Computed values

formula; symmetry; case; functional; remark; result
decomposition of adsorbed Ta(NH2)Br2 to adsorbed Ta(NH2)Br and adsorbed Br on the nitrogen-terminated (10-11) face of ε-TaN; -; -; r2SCAN+rVV10//rev-vdW-DF2; this method puts whole depositions too far uphill; energy of reaction with all species adsorbed separately -0.61 eV
zinc-blende GaAs; F-43m; Zr on Ga's site, charge +1, atom: Ga with 4 As at 2.44 to 2.48 Å, 4.1 Å from the defect; r2SCAN; -; "ground-state Bader charge of Ga 0.67 e; defect-induced change in the Bader charge on gallium 0.00 e"